Simulation summary

When an O atom (neighbours Ga at 1.86 Å (which has 4 O), Ga at 1.86 Å (4 O), Zn at 2.06 Å (4 O); 2.3 Å from the defect) at an O vacancy (charge +2; the missing O was bonded to 1 In, 1 Ga and 1 Zn; nearest metals Ga at 2.3 Å, Zn at 2.4 Å, In at 2.5 Å, Ga at 2.7 Å and Zn at 3.2 Å) in amorphous InGaZnO_x (In/Ga/Zn molar ratio 1/3/6) is calculated with r²SCAN with half a core hole (remark: such values missed their lab check; a learned potential made the glass), the shift of the onset of the O K-edge absorption (relative to the same atom without the defect) is 0.51 eV and the shift of the centroid of the O K-edge absorption (relative to the same atom without the defect) is 0.23 eV.
When an O atom (neighbours Ga at 1.81 Å (which has 4 O), Zn at 1.92 Å (4 O), In at 2.17 Å (4 O); 3.32 Å from the defect) at an O vacancy (charge 0; the missing O was bonded to 2 In and 1 Ga; nearest metals In at 1.5 Å, Ga at 1.7 Å, In at 2.5 Å, Zn at 3.2 Å and In at 3.5 Å) in amorphous InGaZnO4 of low density (5.53 g/cm³) is calculated with LAK with a full core hole on r²SCAN geometries (remark: such values missed their lab check; a learned potential made the glass), the shift of the onset of the O K-edge absorption (relative to the same atom without the defect) is -0.08 eV and the shift of the centroid of the O K-edge absorption (relative to the same atom without the defect) is -0.16 eV.
We ran r²SCAN with half a core hole on an O atom (neighbours Zn at 1.89 Å (which has 4 O), Zn at 1.96 Å (4 O), In at 2.05 Å (4 O), In at 2.62 Å (6 O); 1.84 Å from the defect) at an O vacancy (charge +2; the missing O was bonded to 2 In, 1 Ga and 1 Zn; nearest metals Zn at 2.0 Å, In at 2.2 Å, Ga at 2.3 Å, In at 2.6 Å and Zn at 3.1 Å) in amorphous In-Ga-Zn oxide (In:Ga:Zn = 4:2:3) (remark: such values missed their lab check; a learned potential made the glass) and found that its shift of the onset of the O K-edge absorption (relative to the same atom without the defect) is -0.40 eV and its shift of the centroid of the O K-edge absorption (relative to the same atom without the defect) is -0.60 eV.
We ran r²SCAN with half a core hole on an O atom (of a hydroxyl; neighbours In at 2.32 Å (which has 6 O), In at 2.34 Å (6 O), In at 2.36 Å (6 O); H at 0.972 Å; 0.97 Å from the defect) at interstitial H (charge +1; as a hydroxyl; nearest metals In at 2.6 Å, In at 2.6 Å, In at 2.7 Å, In at 3.1 Å and In at 3.3 Å) in amorphous InGaZnO_x (In/Ga/Zn molar ratio 3/1/2) (remark: such values missed their lab check; a learned potential made the glass) and found that its shift of the onset of the O K-edge absorption (relative to the same atom without the defect) is 2.50 eV and its shift of the centroid of the O K-edge absorption (relative to the same atom without the defect) is 1.34 eV.
When an O atom (neighbours Ga at 1.86 Å (which has 5 O), Ga at 1.88 Å (6 O), In at 2.07 Å (4 O); 3.52 Å from the defect) at an O vacancy (charge 0; the missing O was bonded to 1 In and 3 Ga; nearest metals In at 1.5 Å, Ga at 1.6 Å, Ga at 2.7 Å, Ga at 2.7 Å and Ga at 3.1 Å) in amorphous oxide of In and Ga in the atomic ratio 1:1 is calculated with r²SCAN with half a core hole (remark: such values missed their lab check; a learned potential made the glass; includes a lasting rearrangement of the glass), the shift of the onset of the O K-edge absorption (relative to the same atom without the defect) is 0.10 eV and the shift of the centroid of the O K-edge absorption (relative to the same atom without the defect) is 0.08 eV.
We ran r²SCAN with half a core hole on an O atom (neighbours Ga at 1.87 Å (which has 5 O), In at 2.09 Å (4 O), In at 2.19 Å (5 O); 1.52 Å from the defect) at an O vacancy (charge +2; the missing O was bonded to 2 In, 1 Ga and 1 Zn; nearest metals In at 2.1 Å, Zn at 2.4 Å, Ga at 2.4 Å, In at 2.7 Å and In at 3.5 Å) in amorphous InGaZnO_x (In/Ga/Zn molar ratio 2/1/1) (remark: such values missed their lab check; a learned potential made the glass; the structure isn't a minimum in HSE06) and found that its shift of the onset of the O K-edge absorption (relative to the same atom without the defect) is -0.14 eV and its shift of the centroid of the O K-edge absorption (relative to the same atom without the defect) is -0.19 eV.
We ran r²SCAN with half a core hole on an O atom (of a hydroxyl; neighbours In at 2.11 Å (which has 6 O), In at 2.13 Å (6 O); H at 0.973 Å; 0.97 Å from the defect) at interstitial H (charge +1; as a hydroxyl; nearest metals In at 2.6 Å, In at 2.6 Å, Ga at 2.7 Å, In at 3.1 Å and Zn at 3.2 Å) in amorphous In-Ga-Zn oxide (In:Ga:Zn = 10:1:1) (remark: such values missed their lab check; a learned potential made the glass) and found that its shift of the onset of the O K-edge absorption (relative to the same atom without the defect) is 2.58 eV and its shift of the centroid of the O K-edge absorption (relative to the same atom without the defect) is 1.42 eV.
We ran LAK with a full core hole on r²SCAN geometries on an O atom (of a hydroxyl; neighbours Zn at 2.05 Å (which has 4 O), Zn at 2.05 Å (4 O), Zn at 2.15 Å (4 O); H at 0.987 Å; 0.99 Å from the defect) at interstitial H (charge +1; as a hydroxyl; nearest metals Zn at 2.5 Å, Zn at 2.5 Å, Zn at 2.6 Å, Zn at 2.7 Å and Ga at 3.2 Å) in amorphous InGaZnO_x (In/Ga/Zn molar ratio 1/1/4) (remark: such values missed their lab check; a learned potential made the glass) and found that its shift of the onset of the O K-edge absorption (relative to the same atom without the defect) is 2.13 eV and its shift of the centroid of the O K-edge absorption (relative to the same atom without the defect) is 0.72 eV.
When an O atom (of a hydroxyl; neighbours Zn at 2.03 Å (which has 5 O), Zn at 2.10 Å (4 O), In at 2.23 Å (5 O); H at 0.976 Å; 0.98 Å from the defect) at interstitial H (charge +1; as a hydroxyl; nearest metals Zn at 2.5 Å, Zn at 2.6 Å, In at 2.8 Å, Zn at 2.9 Å and Zn at 3.0 Å) in amorphous InGaZnO_x (In/Ga/Zn molar ratio 2/1/2) is calculated with r²SCAN with a full core hole (remark: such values missed their lab check; a learned potential made the glass), the shift of the onset of the O K-edge absorption (relative to the same atom without the defect) is 2.40 eV and the shift of the centroid of the O K-edge absorption (relative to the same atom without the defect) is 0.80 eV.
When an O atom (neighbours Ga at 1.89 Å (which has 3 O), Zn at 1.98 Å (4 O), Zn at 2.06 Å (5 O), Zn at 2.08 Å (5 O); 2.72 Å from the defect) at an O vacancy (charge 0; the missing O was bonded to 3 Ga; nearest metals Ga at 1.4 Å, Ga at 1.6 Å, Ga at 3.3 Å, Zn at 3.3 Å and Zn at 3.3 Å) in amorphous InGaZnO_x (In/Ga/Zn molar ratio 1/3/2) is calculated with r²SCAN with half a core hole (remark: such values missed their lab check; a learned potential made the glass), the shift of the onset of the O K-edge absorption (relative to the same atom without the defect) is -0.39 eV and the shift of the centroid of the O K-edge absorption (relative to the same atom without the defect) is 0.01 eV.
When an O atom (of a hydroxyl; neighbours Zn at 1.99 Å (which has 4 O), In at 2.13 Å (5 O), Zn at 2.41 Å (5 O); H at 1.000 Å; 1.0 Å from the defect) at interstitial H (charge +1; as a hydroxyl; nearest metals Zn at 2.4 Å, Zn at 2.4 Å, In at 2.6 Å, Zn at 2.8 Å and Zn at 2.9 Å) in amorphous InGaZnO_x (In/Ga/Zn molar ratio 3/1/1) is calculated with r²SCAN with half a core hole (remark: such values missed their lab check; a learned potential made the glass), the shift of the onset of the O K-edge absorption (relative to the same atom without the defect) is 1.83 eV and the shift of the centroid of the O K-edge absorption (relative to the same atom without the defect) is 1.48 eV.
When an O atom (neighbours Ga at 1.83 Å (which has 4 O), In at 2.12 Å (5 O), In at 2.14 Å (6 O); 3.62 Å from the defect) at an O vacancy (charge 0; the missing O was bonded to 2 In and 1 Ga; nearest metals Ga at 1.6 Å, In at 2.0 Å, In at 2.6 Å, In at 2.9 Å and In at 3.7 Å) in amorphous oxide of In and Ga in the atomic ratio 3:1 is calculated with r²SCAN with a full core hole (remark: such values missed their lab check; a learned potential made the glass), the shift of the onset of the O K-edge absorption (relative to the same atom without the defect) is -0.25 eV and the shift of the centroid of the O K-edge absorption (relative to the same atom without the defect) is 0.34 eV.
We ran r²SCAN with a full core hole on an O atom (neighbours Ga at 1.86 Å (which has 4 O), Zn at 2.12 Å (4 O), In at 2.16 Å (5 O), Zn at 2.18 Å (4 O); 2.54 Å from the defect) at an O vacancy (charge +2; the missing O was bonded to 1 In, 1 Ga and 2 Zn; nearest metals In at 2.3 Å, Zn at 2.4 Å, Zn at 2.5 Å, Ga at 3.1 Å and Zn at 3.2 Å) in amorphous InGaZnO_x (In/Ga/Zn molar ratio 4/1/1) (remark: such values missed their lab check; a learned potential made the glass; includes a lasting rearrangement of the glass) and found that its shift of the onset of the O K-edge absorption (relative to the same atom without the defect) is -0.17 eV and its shift of the centroid of the O K-edge absorption (relative to the same atom without the defect) is 0.02 eV.
We ran r²SCAN with a full core hole on an O atom (neighbours Zn at 1.89 Å (which has 4 O), Zn at 1.91 Å (4 O), Zn at 2.07 Å (3 O), In at 2.21 Å (7 O); 2.88 Å from the defect) at an O vacancy (charge 0; the missing O was bonded to 1 In and 3 Zn; nearest metals In at 1.5 Å, Zn at 1.5 Å, Zn at 2.4 Å, Zn at 2.9 Å and In at 3.5 Å) in amorphous In-Ga-Zn oxide (In:Ga:Zn = 5:1:6) (remark: such values missed their lab check; a learned potential made the glass; it may ionize in a larger cell) and found that its shift of the onset of the O K-edge absorption (relative to the same atom without the defect) is 0.51 eV and its shift of the centroid of the O K-edge absorption (relative to the same atom without the defect) is 0.25 eV.
When an O atom (neighbours Ga at 1.95 Å (which has 3 O), Ga at 1.97 Å (5 O), Ga at 2.00 Å (4 O), Ga at 2.10 Å (5 O); 2.22 Å from the defect) at an O vacancy (charge 0; the missing O was bonded to 3 Ga; nearest metals Ga at 1.6 Å, Ga at 1.6 Å, Ga at 1.9 Å, Ga at 3.4 Å and Ga at 3.5 Å) in a-Ga₂O₃ is calculated with r²SCAN with a full core hole (remark: such values missed their lab check; a learned potential made the glass), the shift of the onset of the O K-edge absorption (relative to the same atom without the defect) is -0.94 eV and the shift of the centroid of the O K-edge absorption (relative to the same atom without the defect) is -0.21 eV.
When an O atom (of a hydroxyl; neighbours Zn at 2.02 Å (which has 4 O), In at 2.23 Å (6 O), In at 2.50 Å (6 O); H at 0.993 Å; 0.99 Å from the defect) at interstitial H (charge +1; as a hydroxyl; nearest metals Zn at 2.1 Å, Zn at 2.4 Å, In at 2.6 Å, In at 2.7 Å and Zn at 2.7 Å) in amorphous In-Zn oxide (In:Zn = 1:3) is calculated with LAK with a full core hole on r²SCAN geometries (remark: such values missed their lab check; a learned potential made the glass; includes a lasting rearrangement of the glass), the shift of the onset of the O K-edge absorption (relative to the same atom without the defect) is 1.26 eV and the shift of the centroid of the O K-edge absorption (relative to the same atom without the defect) is 0.78 eV.
When an O atom (neighbours Ga at 1.86 Å (which has 4 O), Zn at 1.97 Å (4 O), In at 2.04 Å (5 O); 3.13 Å from the defect) at an O vacancy (charge 0; the missing O was bonded to 1 In and 2 Ga; nearest metals Ga at 1.5 Å, Ga at 1.6 Å, In at 2.3 Å, Zn at 3.1 Å and Ga at 3.4 Å) in amorphous InGaZnO_x (In/Ga/Zn molar ratio 1/1/2) is calculated with r²SCAN with half a core hole (remark: such values missed their lab check; a learned potential made the glass), the shift of the onset of the O K-edge absorption (relative to the same atom without the defect) is -0.80 eV and the shift of the centroid of the O K-edge absorption (relative to the same atom without the defect) is 0.02 eV.
We ran LAK with a full core hole on r²SCAN geometries on an O atom (of a hydroxyl; neighbours In at 2.19 Å (which has 5 O), In at 2.48 Å (6 O), In at 2.56 Å (6 O); H at 0.969 Å; 0.97 Å from the defect) at interstitial H (charge +1; as a hydroxyl; nearest metals Zn at 2.3 Å, Zn at 2.5 Å, In at 2.6 Å, Zn at 2.9 Å and In at 2.9 Å) in amorphous In-Zn oxide (In:Zn = 1:1) (remark: such values missed their lab check; a learned potential made the glass) and found that its shift of the onset of the O K-edge absorption (relative to the same atom without the defect) is 2.01 eV and its shift of the centroid of the O K-edge absorption (relative to the same atom without the defect) is 1.16 eV.